Computed values

Formula & Symmetry & Case & Method & Remark & Result \\
\hline
the aqueous conversion of [Cu(C3H10N2)(H2O)3]²⁺ (square pyramidal, doublet, ligand bound by 2 amine N) to [Cu(C3H10N2)(H2O)4]²⁺ (octahedral, doublet, ligand bound by 2 amine N) & - & balanced by liquid water; ligand, in any protonation state: 1,3-diaminopropane & LC-ωPBE-D3(BJ)/SMD//B3LYP-D4 with no outer waters & not checked against measurements; a structure keeps a stray imaginary mode & standard Gibbs energy change at 25 °C 4.9 kJ/mol \\
reaction CoO(Cp)* → CoO* + (Cp)* on Co(0001) & - & - & r²SCAN+rVV10//rev-vdW-DF2 & the same calculation in rev-vdW-DF2 missed its lab check; the saddle has no imaginary mode on a rigid slab; its magnetic state may differ from rev-vdW-DF2's; the barrier may be far too high, as the path may not begin at the reactant's lowest pose & activation barrier from the adsorbed reactant 0.72 eV \\
aqueous-phase Si–C scission by OH⁻ in the SiF$_{3}$-CH(SiH$_{3}$)$_{2}$ cluster model of SiC or SiCO & - & associative pathway, 3 additional explicit waters, etchant concentration 1 mol/L & ωB97M-V/C-PCM//B3LYP-D4 & this method missed its lab check; no saddle was found, so a constrained structure stands in for it & Gibbs energy of the first transition state relative to the separated reactants (Si-O forms, 25 °C) 40.8 kJ/mol \\
Al on Hf's site in a stack of amorphous HfO2 and amorphous SiO2 between TiN(001) electrodes with 1.7 more O per nm² & - & 11.1 Å from the electrode's outer plane at interface 1 (with the amorphous HfO2) and 1.1 Å from the boundary between the oxides, in the amorphous HfO2, at a site bonded to 6 O, 8.6×10¹³ per cm² & r²SCAN & one site in one model & charge state at the electrode's Fermi level -1 e; number of Bader electrons that the electrode gains from the defect -0.41; Bader charge of the Al atom 2.60 e; length of the Al atom's shortest bond, to O 1.74 Å \\
SiH$_{3}$SiH$_{2}$ dissociation into SiH$_{3}$ and SiH$_{2}$ on the Si-terminated (011) surface of IrSi (lattice axes b < a < c) & - & - & harmonic transition-state theory on rev-vdW-DF2 & this method missed its lab check on barriers; an adsorbate has partly split; further bonds break past the saddle & log10 of the forward rate constant in s⁻¹ (200 °C) 5.8; log10 of the forward rate constant in s⁻¹ (300 °C) 7.1; log10 of the forward rate constant in s⁻¹ (400 °C) 7.9 \\
slab model of the orthorhombic Pca21 HfO$_{2}$ (011) surface (free-standing, 7 cation layers) & - & bulk P ∥ c, clean slab & LDA on r²SCAN+rVV10 geometries & not checked against measurements; it may have no barrier to the lower form; only metastable & vacuum level at the polarization's positive face minus that at its negative face -1.86 eV \\
MoSi$_{2}$ (C11b) (211) twin boundary with Cl on Si sites & - & substitutional at a Si site 2.0 Å from the GB plane, one solute per 0.85 nm² & r²SCAN & not checked against measurements & segregation energy from a substitutional site in bulk MoSi2 (negative if bound) -0.22 eV \\
wurtzite Al$_{0.75}$Sc$_{0.25}$N with 16.7% La on the cation sublattice & - & zero pressure, one Al$_{28}$Sc$_{12}$La$_{8}$N$_{48}$ SQS & GGA-PBEsol & - & static permittivity perpendicular to c (at fixed strain) 13.44; static permittivity along c (at fixed strain) 17.01 \\
N-doped amorphous In-Ga-O (one N_O, In:Ga = 3:1) & - & on a host O site, original nearest neighbours Ga (1.93 Å), Ga (1.93 Å) and In (2.13 Å) & r²SCAN & a learned potential made the glass; not checked against measurements, and a related check on crystals missed; one site in one model & transition level above valence band (+1/-1) 1.07 eV \\
Mo(111) with adsorbed MoOI$_{2}$ & - & - & RPBE//rev-vdW-DF2 & the same calculation in rev-vdW-DF2 missed its lab check on binding energies; a bond is so stretched that an adsorbate may be little more than its pieces & harmonic free energy of adsorption at 10 Pa (200 °C) -3.86 eV; harmonic free energy of adsorption at 10 Pa (300 °C) -3.55 eV; harmonic free energy of adsorption at 10 Pa (400 °C) -3.25 eV \\
bare (111) face of copper & - & reaction C6H9* + H2 → hexyne + H* at a full inhibitor layer of 3-hexyne (bound by hexyne → C6H9* + ½ H2; 2.7 per nm²), supercell area of 1.48 nm² & RPBE//r²SCAN+rVV10 & r2SCAN+rVV10 missed its lab check on layers' densities and losses; a higher saddle may lie on the way & activation barrier (from the adsorbed state) 0.89 eV; transition-state energy (relative to the separated reactants) 1.06 eV \\
orthorhombic RhGe & Pnma, No. 62 & r2SCAN cell and atomic positions, with c > a > b & r²SCAN + SOC + Boltzmann transport with a constant mean free path & not checked against measurements & transverse orbital magnetoresistance Δρ/ρ (averaged over three axes, with field times mean free path at 100 T nm) 1.8 %; transverse orbital magnetoresistance Δρ/ρ (averaged over three axes, with field times mean free path at 1000 T nm) 50 %; longitudinal orbital magnetoresistance Δρ/ρ (averaged over three axes, with field times mean free path at 100 T nm) 0.77 %; longitudinal orbital magnetoresistance Δρ/ρ (averaged over three axes, with field times mean free path at 1000 T nm) 25 % \\
wurtzite AlN & P6$_{3}$mc, No. 186 & defect pair of a Ga substitutional on Al and the N vacancy, most favourable atomic arrangement for each defect charge & HSE & not checked against measurements & relaxation volume (charge +1, Fermi level at the valence band top) 0.8 Å³; relaxation volume (charge +1, Fermi level at the conduction band bottom) 7.8 Å³; slope of the formation energy with tensile biaxial strain in the (001) plane (charge +1, Fermi level at the valence band top) 100 meV/%; slope of the formation energy with tensile strain under uniaxial stress along [100] (charge +1, Fermi level at the valence band top, minimum over orientations) 23 meV/%; slope of the formation energy with tensile strain under uniaxial stress along [100] (charge +1, Fermi level at the valence band top, maximum over orientations) 41 meV/% \\
clean NiSi(010) (Pnma setting, b the shortest axis) & - & N atom (in N2; bonded to N, and to Ni of the surface) of reacted N2O (split into N2 (on Ni) and O (on Si)), adsorbed at a surface density of 0.89 × 10¹⁴ per cm² & PBEsol ΔSCF on r²SCAN+rVV10 geometries & not checked against measurements; the thin slab distorts; the surface is metastable, as it has a lower form; other products may be lower & core-level N 1s binding-energy shift (relative to N bonded to N and O in gaseous N2O, after adding the adsorbate-free surface's work function) -7.21 eV \\
a-SiO$_{2}$ with a surface OH coverage of 4.1 per nm² & - & reaction [C2H3O2]* + Mo(NtBu)2(NMe2)2 → NMe2* + [C2H3O2]Mo(NtBu)2(NMe2) (Mo(NtBu)2(NMe2)2 = bis(tert-butylimido)bis(dimethylamido)molybdenum) at a full inhibitor layer of acetic acid (bound by AcOH + OH* → C2H3O2* + H2O; 3.4 per nm²), supercell area 1.45 nm², p$_{gas}$ = 10 Pa & transition-state theory on rev-vdW-DF2//r²SCAN+rVV10 & not checked against measurements; from a constrained structure, not a true saddle; one patch of a glass that a learned potential made; the slab has a lower form; with estimated vibrations & log10 of the rate constant of the reaction from the adsorbed state in s⁻¹ (250 °C) -1.4 \\
Al(CH$_{3}$CH(CH$_{2}$)CH$_{3}$)3 adsorbed on the Al-terminated Al$_{3}$Ti(110) surface & - & - & detailed balance with unit sticking on rev-vdW-DF2 & this method missed its lab check on binding energies & log10 of the desorption rate constant in s⁻¹ (200 °C) 8.0; log10 of the desorption rate constant in s⁻¹ (300 °C) 9.9; log10 of the desorption rate constant in s⁻¹ (400 °C) 11.2 \\
amorphous InGaZnO4 (cooled at 3 K/ps) & - & Ga atom (bonded to 4 O at 1.81 to 1.95 Å), defect-free, quenched sample 3 & r²SCAN & such values missed their lab check; a learned potential made the glass & quadrupole coupling C_Q of ⁷¹Ga 17.1 MHz; field-gradient asymmetry η 0.72 \\
the aqueous equilibrium [Zn(H2O)6]²⁺ + C3H6NO2⁻ ⇌ [Zn(C3H6NO2)(H2O)4]⁺ + 2 H2O & - & ligand, in any protonation state: L-alaninate & PBE0-D3(BJ)/SMD//B3LYP-D4 with 12 explicit outer waters & the same calculation in ωB97M-V/SMD missed its lab check; the method's mean absolute error on like measurements is 2.2 log units & log10 of the binding constant at 25 °C 8.6 \\
4-layer stack of InSe in AbbA BccB AbbA BccB stacking & - & stacking listed bottom to top, anions in uppercase, symmetric dual-gate doping, electronic temperature 300 K, fixed atomic positions & r²SCAN+rVV10 & not checked against measurements & share of the carriers on layer 1 from the bottom with 3×10¹³ holes per cm² 0.20; share of the carriers on layer 2 from the bottom with 3×10¹³ holes per cm² 0.30; share of the carriers on layer 3 from the bottom with 3×10¹³ holes per cm² 0.30; share of the carriers on layer 4 from the bottom with 3×10¹³ holes per cm² 0.20; share of the carriers on layer 1 from the bottom with 1×10¹³ holes per cm² 0.16; share of the carriers on layer 2 from the bottom with 1×10¹³ holes per cm² 0.33 \\
monoclinic ordered Ga$_{0.125}$Al$_{0.875}$N & Cm, No. 8 & Si substitutional on N, ordered alloy, Wyckoff position 2a, neighbors: 3 Al + 1 Ga, mean distance 1.91 Å & r²SCAN & this charge state isn't settled; may be far off, from a poor partition & Bader charge of the Si atom (defect charge +5) 1.73 e; Bader charge of the Si atom (defect charge +2) -0.93 e; Bader charge of the Si atom (defect charge +1) -1.40 e; Bader charge of the Si atom (defect charge -1) -2.09 e \\
bilayer model 2 of a-SiO$_{2}$ on top of a-InGaZnO$_{4}$ & - & O atom (bonded to 1 Si at 1.65 Å and 2 In at 2.14 to 2.17 Å; 0.4 Å into the amorphous SiO2 from the interface) in a stack & HSE06 ΔSCF & atoms' shifts narrowly missed their lab check; one small model of the interface; includes this model's interface dipole & core-level O 1s binding-energy shift (relative to the mean line inside the amorphous InGaZnO4) 1.64 eV \\
wurtzite GaN & P63mc & interstitial B, charge +3 & r²SCAN & - & on-site force constant of B (softest direction) 16.0 eV/Å²; on-site force constant of B (intermediate direction) 32.3 eV/Å²; on-site force constant of B (stiffest direction) 32.3 eV/Å² \\
a 5-atom Rh cluster on Rh(111) & - & unreacted with the surface & RPBE & the same calculation in r2SCAN+rVV10 missed its lab check; its magnetic state differs between methods & energy of the heaped or upright form less the flat-lying form 0.68 eV \\
Cu/Ru(2 ML)/Ir(111) (single adatom, pseudomorphic film) & - & - & r²SCAN+rVV10 & the program warned about an electronic state; the added element's arrangement is assumed & distance to the nearest Ru atom (at the easiest hop's saddle) 2.43 Å; height above the clean surface's outermost atom (at the easiest hop's saddle) 1.95 Å; Bader charge (at the easiest hop's saddle) 0.05 e; magnitude of its Hirshfeld spin moment (at the easiest hop's saddle) 0.00 μB \\